First-principles data

1. HfBi in P4/nmm: DFT (r2SCAN) ρ(300 K) 30 uOhm cm
2. Be4PbAs3 in P4/mmm: DFT-PBEsol ρ(300 K) 67 uOhm cm
3. PdCuSn2 in P-3m1: DFT-PBEsol ρ(300 K) 9 uOhm cm
4. Li3NiNCl in Pmm2: DFT-PBEsol ρ(300 K) 6 uOhm cm
5. ScNi2Zn in Fm-3m: DFT-PBEsol ρ(300 K) 15 uOhm cm
6. Li3IrPd2 in P-6m2: DFT (r2SCAN) ρ(300 K) 6 uOhm cm
7. NaCa3N in P6_3/mmc: DFT (r2SCAN) ρ(300 K) 13 uOhm cm
8. Li4RuH5 in I4/m: DFT (r2SCAN) ρ(300 K) 15 uOhm cm